Fr2GeCl4 (space group I4/mmm, no. 139) was studied in HSE06 (remark: without LO-TO splitting), where its ω_max(Γ) equals 183 cm⁻¹. Li2Pb2S3 (space group C2/m, no. 12) was studied in GW (G0W0 from r²SCAN), where its calculated Eg^dir equals 2.006 eV.